When a Ce substitutional on W in Ba3W2O9 (space group R-3c, #167) (substitution level 1/4) is calculated with DFT-PBEsol, the net spin moment of the cell is 2 μB and the largest spin moment on one atom is 0.355 μB.

We ran DFT-r2SCAN on GeP2 (space group Pa-3, #205) (remark: doubtful) and found that its formation energy is 0.08 eV/atom.